Calculated properties

compound, system, functional, remark, result
α-cristobalite SiO2 (101) with silanol number αOH = 4.9 nm⁻² (single silanols), "O atom (in C3H9O4Si; bonded to O and C) of the adsorbed product of the step O-SiHMe(OEt)* + O3 → O-SiH(OEt)(OOOMe)* (earlier: SiHMe(OEt)2 binds at O-H and loses OEt as EtOH), θ = 0.61 nm⁻²", HSE06 ΔSCF on r²SCAN+rVV10 geometries, "its lab check passed, but had no case like this; the product may have lower forms; less sure, as electrons probably drifted into a level that the hole pulls down", "O 1s binding energy (referenced to the vacuum level of the adsorbate-free surface, calibrated to one measured line) 539.72 eV; oxygen 1s core-electron binding energy shift (ΔCEBE) from the same level in the substrate 1.77 eV"
clean m-HfO2(001), "surface O atom (bonded to 2 Hf, and to Zn of the adsorbate; level with the adsorbate-free surface's top heavy atom; one of 2 alike) beside intact adsorbed ZnEt2, θ = 0.95 nm⁻²", PBEsol ΔSCF on r²SCAN+rVV10 geometries, "its lab check passed, but had no case like this; the surface is metastable, as it has a lower form", "O 1s binding energy (referenced to the vacuum level of the adsorbate-free surface, calibrated to one measured line) 535.51 eV; oxygen 1s core-electron binding energy shift (ΔCEBE) from the same level in the substrate -0.67 eV"
clean m-ZrO2(-111), "surface O atom (bonded to 2 Zr, and to Si of the adsorbate; 0.1 Å above the adsorbate-free surface's top heavy atom) beside intact adsorbed Si2Cl6, θ = 0.75 nm⁻²", PBEsol ΔSCF on r²SCAN+rVV10 geometries, "its lab check passed, but had no case like this; at best metastable, as a reacted form is lower", "O 1s binding energy (referenced to the vacuum level of the adsorbate-free surface, calibrated to one measured line) 535.72 eV; oxygen 1s core-electron binding energy shift (ΔCEBE) from the same level in the substrate 0.38 eV"
clean wurtzite ZnO(10-10), "O atom (in C9H21O3Ti; bonded to C and Ti) of the adsorbed product of the step Ti(OiPr)4 → Ti(OiPr)3* + OiPr*, θ = 0.75 nm⁻²", r²SCAN ΔSCF on r²SCAN+rVV10 geometries, "its lab check passed, but had no case like this; the product may have lower forms", "O 1s binding energy (referenced to the vacuum level of the adsorbate-free surface, calibrated to one measured line) 537.11 eV; oxygen 1s core-electron binding energy shift (ΔCEBE) from the same level in the substrate 1.64 eV; initial-state O 1s chemical shift referenced to the substrate signal 1.17 eV; O 1s final-state shift vs. the substrate line 0.47 eV"
hydroxylated α-Al2O3(0001) slab carrying 15.3 bridging OH groups per square nanometer of surface, "O atom (in a molecule with no bond to the surface; bonded to C and Si; one of 3 alike) of intact adsorbed (3-aminopropyl)triethoxysilane, θ = 0.73 nm⁻²", r²SCAN ΔSCF on r²SCAN+rVV10 geometries, "its lab check passed, but had no case like this", "O 1s binding energy (referenced to the vacuum level of the adsorbate-free surface, calibrated to one measured line) 537.20 eV; oxygen 1s core-electron binding energy shift (ΔCEBE) from the same level in the substrate 2.96 eV; initial-state O 1s chemical shift referenced to the substrate signal 2.26 eV; O 1s final-state shift vs. the substrate line 0.70 eV"
clean Co(0001) surface, "O atom (bonded to H and O) of intact adsorbed H2O2, θ = 1.19 nm⁻²", PBEsol ΔSCF on r²SCAN+rVV10 geometries, "at best metastable, as a reacted form is lower", "O 1s binding energy (referenced to the Fermi level, calibrated to one measured line) 531.64 eV"
"TiO2(001) (anatase, hydroxylated, terminal OH at 4.7 nm⁻²)", "O atom (in C6H15O3Ti; bonded to C and Ti; one of 2 alike) of the adsorbed product of the step O-H* + Ti(OEt)4 → O-Ti(OEt)3* + EtOH, θ = 0.78 nm⁻²", PBEsol ΔSCF on r²SCAN+rVV10 geometries, "its lab check passed, but had no case like this; the real surface's full reconstruction is left out; the product may have lower forms", "O 1s binding energy (referenced to the vacuum level of the adsorbate-free surface, calibrated to one measured line) 536.87 eV; oxygen 1s core-electron binding energy shift (ΔCEBE) from the same level in the substrate 1.19 eV"
hydroxylated h-La2O3(0001) with 10.0 OH nm⁻², "surface O atom (bonded to 2 H and 2 La; donating an H bond to Cl, donating an H bond to O; 0.2 Å above the adsorbate-free surface's top heavy atom) beside intact adsorbed HfCl4, θ = 0.83 nm⁻²", r²SCAN ΔSCF on r²SCAN+rVV10 geometries, "its lab check passed, but had no case like this; one of several forms of this termination; the surface is metastable, as it has a lower form; a bond of the surface opens; a little less sure, as it converged slowly", "O 1s binding energy (referenced to the vacuum level of the adsorbate-free surface, calibrated to one measured line) 536.07 eV"